1. Al2CO (space group Pna21): r2SCAN cell volume per atom 11.1 Å³/atom
2. orthorhombic aluminium oxybromide (space group Pmmn): HSE06+D3 calculated min. direct gap 5.98 eV, D_calc 4.25 g/cm³, decomposition energy (negative if stable) 56 meV/atom
3. Ga-doped Ge (10^20.25 cm⁻³) grown at 900 °C: our DFT code (r²SCAN) (remark: in holes, at the solubility limit) log10 of the doping limit in cm⁻³ 20.94
4. TbRuSi (space group P4/nmm): r2SCAN cell volume per atom 19.2 Å³/atom
5. SmLu2Pd2 (space group R3): r2SCAN D_calc 10.00 g/cm³, decomposition energy (negative if stable) 18 meV/atom, density of states at the Fermi energy 0.83 per eV per atom
6. cubic Ba1 Pt4 Rb1 (311) (space group F4̄3m): r²SCAN+rVV10 surface energy per unit area 1.24 J m⁻²
7. SrGaC3 (space group R-3m): r2SCAN D_calc 4.22 g/cm³, cohesion energy 5.79 eV/atom, density of states at the Fermi energy 0.24 per eV per atom
8. Al Σ11(113) grain boundary co-doped with Co and Fe: VASP (PBEsol) GB energy -0.122 J m⁻², energy of segregation -0.348 eV per solute, GB excess volume 0.534 Å